compound	case	functional	remark	distance from Rh to its nearest atom [Å]
amorphous ZnSnO3 with one added Rh atom	net charge -1, mean of per-cell minimum-energy sites	r2SCAN	this method missed its lab check; a learned potential made the glass; charge or spin leaves the guest in some cells	2.01